| Formula | Space group | Case | Method | Remark | Result |
|---|---|---|---|---|---|
| Li4Cd2SiGeO8 | Pm | neutral Cd vacancy (site 1 of 2), 32-atom cell | r2SCAN+D3(BJ)-ATM | - | total spin magnetic moment of the cell 2 μB; maximum local spin moment 0.356 μB |
| rhombohedral In5P4As | R3m | - | PBE | - | shear modulus (VRH average) 29.96 GPa; isotropic Young's modulus in the Voigt–Reuss–Hill (VRH) scheme 76.42 GPa; elastic constant C11 103.0 GPa; elastic constant C12 36.93 GPa; elastic constant C13 30.15 GPa; elastic constant C33 110.1 GPa |
| (10-10) trigonal Al6SbAs5 surface | P31m | 12.2 Å film | PBE | - | IP 5.11 eV |
| monoclinic InCu3O2 | P2 | - | SevenNet-l3i5 (machine-learned potential) | doubtful: it relaxed to a cell whose proportions differ from the given one's by over 8% | average volume per atom 14.8 Å^3/atom |